- hcp Ni: GGA-PBEsol density of states within about 0.2 eV of the Fermi energy 1.998 states/eV per atom, average vF 1.970 10⁵ m/s, spin polarisation near the Fermi level -83.21 %, GH 87.30 GPa, Young's modulus (Voigt–Reuss–Hill average) 232.0 GPa, maximum local spin moment 0.643 μB; vs measured: Ni (Fm-3m): Young's modulus = 214 GPa (cold drawn); Ni (fcc, Fm-3m): shear modulus = 79 GPa (commercial purity), ordered moment = 0.6 μB (for Ni, 0 K, neutron diffraction)
- NaCl-type ScP: GGA-PBE density of states within about 0.2 eV of the Fermi energy 0.127 states/eV per atom, GH 63.52 GPa, Young's modulus (Voigt–Reuss–Hill average) 156.6 GPa, C11 219.3 GPa, C12 37.01 GPa, C44 49.71 GPa